DFT results

BEEF-vdW gives Mn3Al5 (Cmmm, no. 65) a density of states within about 0.4 eV of the Fermi level of 0.524 states/eV per atom and a largest spin moment on one atom of 2.478 μB. mBEEF predicts that KZr2PbO6 (C2/c, no. 15) has a density of states within about 0.4 eV of the Fermi level of 0.217 states/eV per atom. revTPSS gives Pd5Sn (Pmmn, no. 59) (on the lattice of Pd5Al) a density of states within about 0.4 eV of the Fermi level of 0.695 states/eV per atom. DFT (PBEsol) gives RuRhNi2Cu8 (I4/mmm, no. 139) a density of states within about 0.4 eV of the Fermi level of 0.900 states/eV per atom, a shear modulus (Hill average) of 64.42 GPa, a Young's modulus (Hill average) of 174.2 GPa, an elastic constant C11 of 262.3 GPa, an elastic constant C12 of 156.0 GPa and an elastic constant C13 of 177.2 GPa. DFT (PBEsol) gives Ti2RuNi2Si5 (P4/mmm, no. 123) a density of states within about 0.4 eV of the Fermi level of 0.495 states/eV per atom. r²SCAN+D3(BJ) gives ZrRe3S5Te3 (P3m1, no. 156) a density of states within about 0.4 eV of the Fermi level of 0.764 states/eV per atom. DFT (r2SCAN) gives Co2Cu2Ni (P-1, no. 2) (P-1 order with 50% unlike pairs) a density of states within about 0.4 eV of the Fermi level of 0.779 states/eV per atom, a spin polarisation near the Fermi level of -63.30 %, a largest spin moment on one atom of 1.967 μB and an energy relative to the C2/m order of -3.560 meV/atom. DFT-LDA gives InGeSb (Cm, no. 8) a density of states within about 0.4 eV of the Fermi level of 0.423 states/eV per atom. mBEEF gives TaSeS (R3m) (R3m order with 40% unlike pairs) a density of states within about 0.4 eV of the Fermi level of 0.629 states/eV per atom. hybrid DFT (HSE06) gives FeCo2Al3 (I4/mmm, no. 139) a density of states within about 0.4 eV of the Fermi level of 0.209 states/eV per atom, a shear modulus (Hill average) of 152.9 GPa, a Young's modulus (Hill average) of 366.8 GPa, an elastic constant C11 of 414.8 GPa, an elastic constant C12 of 84.81 GPa and an elastic constant C13 of 109.6 GPa. hybrid DFT (HSE06) predicts that Sc3As2Se (P6_3/mmc, no. 194) has a density of states within about 0.4 eV of the Fermi level of 0.246 states/eV per atom. DFT (PBEsol) predicts that Ta2InSe2S2 (Cc, no. 9) (Cc order with 57% unlike pairs) has a density of states within about 0.4 eV of the Fermi level of 0.392 states/eV per atom and an energy relative to the Imm2 order of 6.874 meV/atom. DFT-LDA gives Ni2AuCuIn8 (P422, no. 89) a density of states within about 0.4 eV of the Fermi level of 0.428 states/eV per atom. HSE12s predicts that Ba3Mg6Pt3Ag2Au (Fmm2) (remark: doubtful: the average over energy may be far from the value at the Fermi level itself, and can even change the other way) has a density of states within about 0.4 eV of the Fermi level of 0.386 states/eV per atom. DFT (PBEsol) gives Sn2Re2STe7 (P3m1, no. 156) a density of states within about 0.4 eV of the Fermi level of 0.612 states/eV per atom. DFT (PBEsol) predicts that La2Cu2S5 (P4_2/m, no. 84) has a density of states within about 0.4 eV of the Fermi level of 0.322 states/eV per atom, a shear modulus (Hill average) of 23.53 GPa, a Young's modulus (Hill average) of 63.85 GPa, an elastic constant C11 of 103.4 GPa, an elastic constant C12 of 56.01 GPa and an elastic constant C13 of 53.67 GPa. MS-B86bl predicts that Ti2Si2O7 (C2/m) (+2.25% uniaxial strain along [010]) has a density of states within about 0.4 eV of the Fermi level of 0.352 states/eV per atom, a spin polarisation near the Fermi level of 99.93 % and a largest spin moment on one atom of 0.912 μB. DFT (r2SCAN) gives CaPdGa4 (Cmcm, no. 63) a density of states within about 0.4 eV of the Fermi level of 0.309 states/eV per atom. BEEF-vdW predicts that Ti5TaRu6 (Cmmm, no. 65) (on the lattice of Ti5TaCo6) has a density of states within about 0.4 eV of the Fermi level of 0.433 states/eV per atom. DFT (r2SCAN) predicts that Ni9Al2Si (P4/mmm, no. 123) (at 1.5 GPa) has a density of states within about 0.4 eV of the Fermi level of 0.887 states/eV per atom. AM05 predicts that La3Pt3Bi4 (I-43d, no. 220) has a density of states within about 0.4 eV of the Fermi level of 0.814 states/eV per atom. EV93 predicts that Fe3Ru2Pt4Ni3 (P2/m, no. 10) (remark: not the ground state) has a density of states within about 0.4 eV of the Fermi level of 1.026 states/eV per atom, a spin polarisation near the Fermi level of 3.08 % and a largest spin moment on one atom of 3.033 μB. OFR2 gives In4Ga2N5As (P3m1, no. 156) a density of states within about 0.4 eV of the Fermi level of 0.193 states/eV per atom. r²SCAN+D3(BJ) gives ordered P4Se0.5S2.5 (C2/m, no. 12) a density of states within about 0.4 eV of the Fermi level of 0.137 states/eV per atom.